{"compound": "CaSrLi₃PN₄(10-1) surface", "space_group": "P2₁", "method": "DFT-r2SCAN", "surface energy [J/m2]": 0.87}